Calculated properties

Calculations on AlBrCl₂ on Al-terminated Al₃Ta(110) with rev-vdW-DF2 yield a nearest surface Ta distance from adsorbate Al of 2.73 Å, a d_min(Al_ads-Al_surf) of 2.95 Å, a nearest surface Al distance from adsorbate Cl of 2.39 Å, a length of the Al–Br bond in the adsorbed state of 2.34 Å and a length of the Al–Cl bond in the adsorbed state of 2.34 Å.